When Ge substituting for S in GaS (R-3m) (1 in 14) is calculated with HSE06 (remark: doubtful: it includes the strain energy of another functional's geometry), the substitution energy E_sub is 3.2 eV.

We ran SG4 on a (110) slab of Hf-Ta-Au compound Hf2TaAu (P4/mmm) (film thickness 9.5 Å) and found that its DOS near E_F (about ±0.2 eV) is 0.732 states/eV per atom.

We ran HSE06 on a (110) slab of manganese iron arsenide Mn2FeAs (F-43m) (film thickness 4.0 Å) and found that its DOS near E_F (about ±0.2 eV) is 0.266 states/eV per atom, its spin polarization near E_F is -55.66 % and its largest atomic spin magnetic moment is 4.189 μ_B.

When Mg substituting for In in In2Ga3As4Sb (F222) (1 in 6) is calculated with BEEF-vdW, the substitution energy E_sub is -0.4 eV.

We ran PBEsol on an Al atom occupying a Ge lattice site (next to 2 Ge and 2 Sn) in tin germanide Sn3Ge5 (P-4m2) (1-in-20 replacement) and found that its DOS near E_F (about ±0.4 eV) is 0.137 states/eV per atom.

We ran HLE17 on Si8C2Sn5Ge (Amm2) and found that its calculated E_gap is 0.0 eV.

When the Hf-Nb-Sn compound HfNb2Sn (P21/m) is calculated with r2SCAN+D3(BJ)+SOC, the DOS near E_F (about ±0.2 eV) is 0.792 states/eV per atom.

When uranium boron carbide (Cmcm) is calculated with PBEsol+SOC, the DOS near E_F (about ±0.4 eV) is 1.383 states/eV per atom.

We ran r2SCAN on the zirconium tungsten vanadium carbide Zr2WVC4 (R3m) and found that its a is 3.190 Å, its unit-cell edge length c is 30.68 Å, its density ρ is 8.575 g/cm^3, its mean NN distance is 2.216 Å and its shortest interatomic distance is 2.138 Å.

When a two-dimensional crystal of AlB2N3 (P63/mcm) (N = 2 layers) is calculated with r2SCAN, the calculated E_gap is 4.0 eV.

When a two-dimensional crystal of strontium magnesium bismuth iodide SrMgBiI (R-3m) (1 ML) is calculated with HSE06+D3, the calculated min. direct gap is 1.984 eV.

When the Sc4GeO8(110) surface (C2/m) (film thickness 8.9 Å) is calculated with PBEsol, the specific surface energy is 1.4 J m-2.

When the (10-11) surface of Pt2PdSi4 (R-3m) (9.9 Å film) is calculated with r2SCAN+SOC (remark: doubtful: it includes the strain energy of another functional's geometry), the specific surface energy is 1.1 J m-2.

We ran r2SCAN+SOC on a (11-20) slab of Sr-Ir-Cu-Ga compound SrIr2CuGa4 (R-3m) (film thickness 10.6 Å) and found that its work function is 4.1 eV.

We ran BEEF-vdW on a neutral vacant N site (site 4 of 7) in hafnium zirconium titanium nitride Hf2Zr4TiN7 (Cm) (42 atoms per supercell) and found that its DOS near E_F (about ±0.4 eV) is 0.360 states/eV per atom.

When a Mg atom occupying a Hf lattice site in hafnium trisulphide (P21/m) (x_Mg = 25%) is calculated with HSE06+D3, the a is 5.123 Å, the unit cell dimension b is 3.590 Å and the unit-cell edge length c is 9.438 Å.

We ran PBEsol on a (100) slab of calcium zirconium phosphide CaZrP (P4/nmm) (film thickness 14.4 Å) and found that its specific surface energy is 1.3 J m-2.

We ran r2SCAN on the gadolinium disilicate(010) surface (P21/c) (film thickness 5.5 Å) and found that its total magnetic moment per atom is 1.3 μ_B/atom.

We ran TM on zirconium(IV) telluride (P63mc) and found that its DOS near E_F (about ±0.4 eV) is 0.328 states/eV per atom.

We ran PBEsol on ErMn2Ge2 (I4/mmm) and found that its total magnetic moment per atom is 1.3 μ_B/atom.

When a B atom occupying a Si lattice site in BeAg2SiS4 (I-4) (1-in-5 replacement) is calculated with HSE06 (remark: doubtful: it includes the strain energy of another functional's geometry), the substitution energy E_sub is 2.5 eV.

When neutral interstitial K in KCdSbCl6 (P312) (supercell size: 27 atoms, reference: pure elements) is calculated with HSE06 (remark: doubtful: two programs disagree under PBEsol), the defect formation enthalpy ΔH_f is -0.9 eV.

When a B atom occupying a Ge lattice site in dicalcium germanate (Fddd) (1-in-4 replacement) is calculated with LDA, the total spin magnetic moment of the cell is 1 μ_B and the largest atomic spin magnetic moment is 0.255 μ_B.

When HgPbSn4TeSSe4 (Cmmm) is calculated with r2SCAN-L, the DOS near E_F (about ±0.4 eV) is 0.251 states/eV per atom.